Simulation summary

w-boron nitride, +0.8% (11-20) biaxial strain by vdW-DF-cx → electron effective mass 0.42 mₑ
lead(II) telluride (PbTe), sheet by GLLB-SC → electron effective mass 0.14 mₑ
AgCl2Rb (space group P-3m1) by rSCAN → electron effective mass 0.37 mₑ
O6PbSnSr2 (space group I4/m) by DFT (PBE) → electron effective mass 0.27 mₑ
NbO5Ta (space group P2_1/m) by DFT (PBE) → electron effective mass 0.57 mₑ
BST50 (BaSrTi2O6) (space group Fm-3m) by DFT (r2SCAN) → electron effective mass 0.62 mₑ
Pb3Hf2TiO9 (space group Pm) by DFT (PBEsol) (remark: doubtful) → electron effective mass 0.32 mₑ
ordered Sn0.25Ge0.75Se (space group Pm), +3% (001) biaxial strain by GLLB-SC → electron effective mass 0.31 mₑ
N2OSbTa (space group Fmmm) by DFT (PBE) → electron effective mass 0.22 mₑ
Pb4SnTe5 (space group C2/m), +0.5% (100) biaxial strain by DFT (PBEsol) → electron effective mass 0.12 mₑ
wurtzite MgTe (space group P63mc) by DFT (PBE) → electron effective mass 0.17 mₑ
Cu2InAlO4 (space group Imm2), +1% biaxial strain in the (100) plane by DFT (PBE) → electron effective mass 0.51 mₑ